Calculated properties

[LDA] Ta₅Sb₂As₂ [C2/m]: electronic density of states near the Fermi level (within about 0.4 eV) = 0.373 states/eV per atom
[GFN1-xTB (tight binding)] Ge₇C [C2/m], neutral C self-interstitial, supercell of 32 atoms: electronic density of states near the Fermi level (within about 0.4 eV) = 0.178 states/eV per atom